First-principles data

wurtzite aluminum nitride (P6_3mc, no. 186), Ru_Al, charge -2, spin 3/2, about C3v symmetry, nucleus: Al with 4 N at 1.82 to 1.91 Å, 3.27 Å from the atom with the most spin, mean of 3 alike by PBEsol on HSE06 geometries (remark: the isotropic part lacks core polarization) -> ²⁷Al isotropic hyperfine coupling constant 3.24 MHz, ²⁷Al dipolar hyperfine coupling b (A∥ = a_iso + 2b) 0.41 MHz